According to SOGGA11, the Ge_Al defect (14-fold site) in orthorhombic IrCuAl2 (Cmme) (1/24 substitution) has a near-Fermi-level density of states (DOS, window half-width ≈ 0.4 eV) of 0.147 states/eV per atom.
At the GFN1-xTB (tight binding) level, the F_i⁰ defect in trigonal TiPt3Se8 (P-3m1) (simulation box of 36 atoms) shows a near-Fermi-level density of states (DOS, window half-width ≈ 0.4 eV) of 0.392 states/eV per atom.
At the HSE06 hybrid DFT level, the (010) facet of monoclinic MgBeCd2Te4 (Cm) (4.4 Å thick film) shows an ionization potential of 6.09 eV.
According to r2SCAN meta-GGA, the Sb_Al defect in zincblende aluminium nitride (1/27 substitution) has an a of 4.408 Å, an average distance from the dopant site to its 4 nearest neighbors of 2.192 Å and a relative variation of the volume per atom of 2.630 %.